the reaction MoOCl4* → MoCl4* + O* on Mo(110) precovered with 10.7 H per nm², 1.12 nm² cell by r2SCAN+rVV10//rev-vdW-DF2 (remark: the same calculation in rev-vdW-DF2 missed its lab check on clean surfaces' barriers; the layer rearranges into a higher form than its reference, and a lower one may exist; no saddle, as the path falls straight to the products) -> E_max(proposed path) − E(gas-phase reactant) -4.89 eV